DFT results

r2SCAN run on Ti6NbAl5 [P2/m], at 16 GPa finished: density of states within about 0.4 eV of the Fermi level = 0.687 states/eV per atom
HSE06 run on Mn2Ge [P63/mmc], no spin finished: density of states within about 0.4 eV of the Fermi level = 1.244 states/eV per atom
PBEsol run on GeSi4C2 [R3m], +1.5% biaxial strain in the (0001) plane, other dimensions held finished: density of states within about 0.4 eV of the Fermi level = 0.199 states/eV per atom, energy relative to the unstrained cell = 3.752 meV/atom, mean in-plane stress, positive in tension = 2.986 GPa
HSE06 run on AgAlTe2 [Amm2] finished: density of states within about 0.4 eV of the Fermi level = 0.087 states/eV per atom
vdW-DF run on MgZr2ScRu2 [P4mm] finished: density of states within about 0.4 eV of the Fermi level = 0.687 states/eV per atom
v2-sregTM run on BaAgNiAl5 [C2/m] finished: density of states within about 0.4 eV of the Fermi level = 0.325 states/eV per atom
PBEsol run on Ba3Ta2CrO9 [P-3m1], -2% uniaxial strain along [0001] finished: density of states within about 0.4 eV of the Fermi level = 0.131 states/eV per atom, spin polarisation near the Fermi level = -78.69 %, largest spin moment on one atom = 2.039 μB, energy relative to the unstrained cell = 4.195 meV/atom, uniaxial stress, positive in tension = -5.242 GPa
PBEsol run on Co3NiIn12 [Amm2], at 1.5 GPa finished: density of states within about 0.4 eV of the Fermi level = 0.436 states/eV per atom
PBEsol run on GeSb [Pmna] finished: density of states within about 0.4 eV of the Fermi level = 0.450 states/eV per atom
rev-vdW-DF2 run on CrCu2 [I4/mmm] finished: density of states within about 0.4 eV of the Fermi level = 0.661 states/eV per atom, largest spin moment on one atom = 3.030 μB
r²SCAN+rVV10 run on Mo3VS8 [Pmm2] finished: density of states within about 0.4 eV of the Fermi level = 0.268 states/eV per atom, shear modulus (Hill average) = 37.74 GPa, Young's modulus (Hill average) = 92.97 GPa, Poisson's ratio (Hill average) = 0.232
LDA run on Sn3Si3C4Ge2 [Cm], -1.6% biaxial strain in the (001) plane finished: density of states within about 0.4 eV of the Fermi level = 0.142 states/eV per atom